DFT results

At the ωB97M-V//ωB97X-D3(BJ) level, the reaction Pt(CO)3(PH3)(g) + e⁻ → Pt(CO)2(PH3)(g) + CO⁺(g) + 2e⁻ (remark: not checked against measurements) shows a thermochemical threshold at 0 K of 14.88 eV.
At the B2GP-PLYP-D3(BJ)//ωB97X-D3(BJ) level, the dipolar dissociation (DD) channel e⁻ + Rh(CO)(PF3) → [PF3]⁻ + [Rh(CO)]⁺ + e⁻ (gas phase) (remark: not checked against measurements) shows a thermochemical threshold at 0 K of 9.95 eV.
At the r²SCAN-D4//ωB97X-D3(BJ) level, the gas-phase dissociative electron attachment e⁻ + VCl3(SH) → VCl2(SH)⁻ + Cl (remark: not checked against measurements) shows a thermochemical threshold at 0 K of 1.22 eV.
According to r²SCAN-D4//ωB97X-D3(BJ), the gas-phase dissociative electron attachment e⁻ + SnMe3(CH2SiMe3) → SnMe2(CH2SiMe3)⁻ + CH3 (remark: not checked against measurements) has a thermochemical threshold at 0 K of 0.97 eV.
At the ωB97M-V//ωB97X-D3(BJ) level, the gas-phase dissociative electron attachment e⁻ + HCOOMe → CH3OCO + H⁻ (parent molecule: methyl formate) (remark: not checked against measurements) shows a thermochemical threshold at 0 K of 3.46 eV.
At the ωB97M-V//ωB97X-D3(BJ) level, the gas-phase dissociative electron attachment e⁻ + Ta(NtBu)(NH2)2 → Ta(NH2)2⁻ + NtBu (remark: not checked against measurements) shows a thermochemical threshold at 0 K of 5.66 eV.
According to PBE0-D3(BJ)//ωB97X-D3(BJ), the gas-phase dissociative ionization e⁻ + Ti(NMe2)4 → Ti(NMe2)3 + NMe2⁺ + 2 e⁻ (remark: not checked against measurements; a ground state's spin is unsure; the ion is taken intact, though it has a lower isomer) has a thermochemical threshold at 0 K of 11.94 eV.
According to CCSD(T)//ωB97X-D3(BJ), the gas-phase ion-pair formation e⁻ + AsH2Ph → AsH2⁻ + Ph⁺ + e⁻ (remark: not checked against measurements) has a thermochemical threshold at 0 K of 10.12 eV.
At the B2GP-PLYP-D3(BJ)//ωB97X-D3(BJ) level, the gas-phase dissociative ionization e⁻ + ZrCp2Cl2 → ZrCp2Cl⁺ + Cl + 2 e⁻ (remark: not checked against measurements) shows a thermochemical threshold at 0 K of 10.50 eV.
According to B2GP-PLYP-D3(BJ)//ωB97X-D3(BJ), the gas-phase dissociative ionization e⁻ + GeOI2 → GeI2⁺ + O + 2 e⁻ (remark: not checked against measurements) has a thermochemical threshold at 0 K of 12.47 eV.
At the CCSD(T)//ωB97X-D3(BJ) level, the gas-phase dissociative electron attachment e⁻ + Mo(CO)2(CNMe) → Mo(CO)2⁻ + CNMe (CNMe: methyl isocyanide) (remark: not checked against measurements; some of this molecule's thresholds have a large triples correction) shows a thermochemical threshold at 0 K of 1.09 eV.
At the PBE0-D3(BJ)//ωB97X-D3(BJ) level, the gas-phase dissociative ionization e⁻ + Zr(NH2)(NMe2) → Zr(NH2) + NMe2⁺ + 2 e⁻ (remark: not checked against measurements; a ground state's spin is unsure; the ion is taken intact, though it has a lower isomer) shows a thermochemical threshold at 0 K of 12.52 eV.
According to PBE0-D3(BJ)//ωB97X-D3(BJ), the gas-phase dissociative electron attachment e⁻ + MoO2Cl2(py) → MoO2Cl2⁻ + pyridine (py: pyridine) (remark: not checked against measurements) has a thermochemical threshold at 0 K of -1.81 eV.
At the ωB97M-V//ωB97X-D3(BJ) level, the gas-phase dissociative ionization e⁻ + PCl2(NEt2) → PCl(NEt2)⁺ + Cl + 2 e⁻ (remark: not checked against measurements) shows a thermochemical threshold at 0 K of 9.93 eV.
At the ωB97M-V//ωB97X-D3(BJ) level, the gas-phase dissociative ionization e⁻ + GaMe(OH2) → Ga(OH2)⁺ + CH3 + 2 e⁻ (remark: not checked against measurements) shows a thermochemical threshold at 0 K of 7.75 eV.
At the ωB97M-V//ωB97X-D3(BJ) level, the gas-phase dissociative electron attachment e⁻ + SiH(NMe2)2 → Si(NMe2)2 + H⁻ (remark: not checked against measurements) shows a thermochemical threshold at 0 K of 0.97 eV.